Computed values

Task: estimate the DFT-r2SCAN result for H_i near the SiO2/4H-SiC interface on the polar c-plane faces (1.5 Å into the amorphous SiO2 from interface 2, the C face, (000-1), of 4H-SiC against SiO2, bonded to 2 O at charge +1, bonded to 1 O at charge -1) (remark: one site in one model; shallow levels aren't counted; includes a wider rearrangement of the stack; the H stays a proton, with its electrons on the stack's own atoms; its depth differs with its charge).
Answer: most stable defect charge state at the valence-band edge of 4H-SiC 1 e and q at EF = E_CBM (4H-SiC) -1 e